compound, space group, system, method, remark, result
CaRuO4, I41, "neutral Cu interstitial, 24-atom cell, from the pure elements", r2SCAN, -, ΔEf 0.7 eV
orthorhombic Al₇P₆As, Imm2, "neutral aluminum on the phosphorus site (AlP) (site 2 of 3), 28-atom simulation cell", PBEsol+D3(BJ), "doubtful: the moment doesn't fit the electron count, so bands are partly filled on this k-mesh", net spin magnetic moment per cell 1.301 μ_B; maximum local spin moment 0.132 μ_B
TaSnS4, C2/m, -, mBEEF, doubtful: it includes the strain energy of another functional's geometry, E_form -0.6 eV atom⁻¹
rhombohedral BaPd₂Au(11-20) surface, R-3m, 9.2 Å slab, PBEsol, -, surface energy σ 1.0 J/m2
monoclinic MgNiF₅, C2/c, "neutral oxygen interstitial (Oᵢ), 28-atom simulation cell", GAM, not the ground state, calculated E_gap (HOMO-LUMO) 0.000 eV
YHfN2, R-3m, "(11-20) surface, 8.2 Å film", PBEsol, -, WF 2.6 eV
2H-NbS₂, -, "calcium replacing niobium (CaNb), site fraction 1/8", r2SCAN-L, doubtful: it includes the strain energy of another functional's geometry, substitution energy 1.4 eV
K2IrBr6, C2/m, -, HSE06, -, maximum local spin moment 0.685 μ_B
tetragonal RhNi₄(110) surface, I4/mmm, 3.6 Å slab, PBEsol+DMFT, -, calculated energy band gap 0.0 eV
tetragonal Y₂Pd₂Ga, P4/mbm, -, PBEsol, -, atomic volume 20 Å^3/atom
CrAl4, -, "(101) film, about 12 Å thick ({215} on the underlying tetragonal axes), with Ga for the outermost Al", r2SCAN, -, net magnetic moment μ 0.6 μ_B/atom
tetragonal BaNiAuP(101) surface, P4/nmm, 3.7 Å slab, PBEsol, -, calculated minimum direct band gap 0.378 eV
orthorhombic InAlAsSb, Pmn2₁, -, PBEsol, -, atomic volume 28 Å^3/atom
tetragonal Cs₂OsO₂F₄, I4/mmm, -, HSE06, doubtful, calculated widest DOS gap near the Fermi level EF 3.177 eV
paramelaconite (Cu₄O₃), -, "phosphorus replacing copper (PCu) (4-fold site), site fraction 1/16", r2SCAN+D3(BJ)-ATM, -, DOS near EF (about ±0.4 eV) 0.278 states/eV per atom; spin polarization near the Fermi level -21.40 %; net spin magnetic moment per cell 5.821 μ_B; maximum local spin moment 0.624 μ_B
monoclinic CrSeI, P2₁/m, -, LDA, -, net magnetic moment μ 1.0 μ_B/atom